Calculated properties

DFT-r2SCAN gives a neutral Cl vacancy (5-fold site) in Rb2TaSCl5 (space group I4mm) (36-atom cell) (remark: doubtful) a net spin moment of the cell of 0.500 μB and a largest spin moment on one atom of 0.374 μB.
HSE03 predicts that substitutional Au on the Ag site (site 3 of 3) in Ag-Al compound AgAl (space group No. 156) (doped with 8.33% gold) has a density of states within about 0.4 eV of the Fermi level of 0.252 states/eV per atom.
DFT-r2SCAN gives substitutional Ge on the Ga site in BaSbGaS₄ (space group No. 11) (1 in every 4 substituted) a theoretical widest gap near the Fermi level of 1.751 eV and a theoretical gap between filled and empty levels of 0.000 eV.
DFT-HSE06 predicts that Co substituting for Pd in RuPt6Pd (space group P4/mmm) (1 in 4) (remark: doubtful: the cells may be in different spin or electronic states, so their differences needn't come from the stated change) has a density of states within about 0.4 eV of the Fermi level of 0.814 states/eV per atom.
DFT-r2SCAN predicts that CsTlTeSe2 (space group C2/m) has a lattice constant a of 14.87 Å, a lattice constant b of 5.423 Å, a lattice constant c of 11.82 Å, a density of 5.562 g/cm³, a mean distance to the nearest neighbour of 2.958 Å and a β of the conventional cell of 128.7 °.
PET-OMAD-S+D3(BJ) (machine-learned potential) predicts that ScBiTe3 (space group R3m) has a volume of 29 Å³/atom.
DFT-PBEsol predicts that the (100) surface of Pd-Au-Ag compound Pd₅Au₄Ag₂ (space group No. 2) (9.5 Å thick film) has a surface energy of 1.7 J/m2.
HSE12 predicts that the (11-20) surface of KCd2Zn2As3 (space group R-3m) (8.4 Å film) has a theoretical band gap of 1.4 eV.